MACE-MPA-0 (machine-learned potential) run on cadmium tantalum oxide CdTa2O6 in Imm2, No. 44 finished: bulk modulus K = 166 GPa
PBE0 run on calcium zirconium oxide Ca2Zr3O8 in C2/m, No. 12 finished: bulk modulus K = 121 GPa
MACE-MPA-0 (machine-learned potential) run on zinc iridium fluoride ZnIrF6 in R-3, No. 148 finished: bulk modulus K = 27 GPa
PBEsol run on intermetallic Rh2Zr3Cd in Fmmm, No. 69 finished: bulk modulus K = 126 GPa
PET-OMAD-S (machine-learned potential) run on calcium gold arsenide Ca2AuAs in Fm-3m, No. 225 finished: bulk modulus K = 53 GPa
HSE06 run on NbCoIrSi2 in I-4m2 finished: bulk modulus K = 237 GPa
PET-OMAD-S+D3(BJ) (machine-learned potential) run on magnesium cadmium zinc selenide MgCd2Zn3Se6 in Pmm2, No. 25 finished: bulk modulus K = 60 GPa
PBEsol run on intermetallic Mo2Rh3Ag3 in Amm2, No. 38 finished: bulk modulus K = 198 GPa
HSE06 run on Ti2SiC in R3m, No. 160 finished: bulk modulus K = 178 GPa
PBEsol run on intermetallic ScZr4Cd in Cmmm, No. 65 finished: bulk modulus K = 85 GPa
PBEsol run on ordered RbKSe0.25S0.75 in Pm, No. 6 finished: bulk modulus K = 19 GPa
HSE06 run on ordered Ag2LiIn0.5Ga0.5 in P4/mmm, No. 123 finished: bulk modulus K = 67 GPa